Calculated properties

Calculations on the Ti3Nb3Ge2Si (10-10) surface [P-62m] (11.8-Å-thick slab) with HSE12s yield a work function of 4.03 eV.
Calculations on the MgSc3In2 (110) surface [P4/mmm] (5.0-Å-thick slab) with SCAN+rVV10 yield a work function of 4.13 eV.
Calculations on the Pt2NiCuAl6 (11-20) surface [P3m1] (6.2-Å-thick slab) with HSE06 yield a work function of 4.73 eV.
With HSE06, we obtain for the (11-20) surface of CoPtNi3 [R3m] (5.1 Å film) (remark: doubtful) a work function of 4.36 eV.